Computed values

EuIr2Ti2 in I4/mmm, no. 139 was studied in r²SCAN, where its calculated electronic band gap equals 0.00 eV.

Mo2Si4TaTi in Pmm2, no. 25 (+1.5% uniaxial strain parallel to [010]) was studied in MS1, where its calculated electronic band gap equals 0.00 eV.

Al4BP5 in R3m was studied in DD-RSH-CAM, where its calculated electronic band gap equals 1.93 eV.

Hg4Se5Sn in I4/mmm, no. 139 was studied in r2SCAN+SOC, where its calculated electronic band gap equals 0.00 eV.

LaNiO3 in Imma, no. 74 was studied in HSE, where its calculated electronic band gap equals 0.00 eV. Experiment gives LaNiO3 (phase not stated) a band gap of 0 eV (metallic, no gap).

B2Ga5InN8 in R3m, no. 160 was studied in HSE, where its calculated electronic band gap equals 2.15 eV.

Bi2GeO5 in Cmc21, no. 36 (+2% equibiaxial strain in (001)) was studied in r²SCAN, where its calculated electronic band gap equals 3.12 eV. In the lab, Bi2GeO5 (orthorhombic, Cmc21) shows an optical gap of 3.35 eV (powder, nanostructure, from absorption edge near 370 nm, nanosheet microflowers, UV-vis diffuse reflectance).

VW in P21/m, no. 11 was studied in r²SCAN, where its calculated electronic band gap equals 0.00 eV.